DFT results

Formula & Space group & Case & experiment & Theory & Remark & Surface energy [J/m²] \\
\hline
tetragonal TiMnSb & P4/nmm & (100)-oriented surface, 10.2 Å film & - & PBEsol & doubtful & 1.74 \\
orthorhombic Au3In5Sb & Imm2 & (010)-oriented surface, 7.0 Å film & - & WC & doubtful: it includes the strain energy of another functional's geometry & 0.68 \\
rhombohedral Ta5Nb2Ni6 & R-3m & (10-11)-oriented surface, 12.5 Å film & - & HISS & doubtful: it includes the strain energy of another functional's geometry & 2.98 \\
tetragonal Na2PdH4 & I4/mmm & (100)-oriented surface, 13.1 Å film & - & r²SCAN & - & 0.39 \\
tetragonal Mg4GaSn & P4/mmm & (101)-oriented surface, 3.8 Å film & - & HSE06 & doubtful: it includes the strain energy of another functional's geometry & 0.60 \\
tetragonal Y4CS3 & I4/mmm & (100)-oriented surface, 8.1 Å film & - & PET-OMat-S (machine-learned potential) & - & 0.55 \\
monoclinic zirconia & C2/m & (010)-oriented surface, 7.4 Å film & ZrO2 (phase not stated): mean surface energy = 0.6 J/m² & r²SCAN & - & 1.51 \\
tetragonal NpOSe & P4/nmm & (100)-oriented surface, 9.5 Å film & - & PBEsol+U & doubtful: it includes the strain energy of another functional's geometry & 0.34 \\